Within r2SCAN, Mn2Rh3Bi (P4/nmm, No. 129) is found to have a shear modulus of 67 GPa and a Young's modulus of 177 GPa. Within r2SCAN, KLaCu2Sb2S6 (Pmn2_1, No. 31) is found to have a magnetic moment of 0.00 μB per atom. Ni5O8 (P3_121, No. 152) was studied in r2SCAN+U, where its volume equals 9.5 Å³ per atom. UTaO5 (Pbcm, No. 57) was studied in r2SCAN+U, where its bulk modulus equals 186 GPa. Ta3Re (Immm, No. 71) was studied in PBEsol, where its volume equals 16.7 Å³ per atom. The (11-20) facet of Zr3Ta2Zn3C (P6_3/mcm, No. 193) was studied in PBEsol, where its surface energy equals 2.03 J/m². antiperovskite Ca3AuN was studied in r2SCAN+rVV10, where its bulk modulus equals 62 GPa. Within r2SCAN, Cs8HfMo6O24 (C2/m, No. 12) is found to have a density of 4.57 g/cm³, an energy above competing phases of -9 meV/atom and a cohesive energy of 5.31 eV/atom.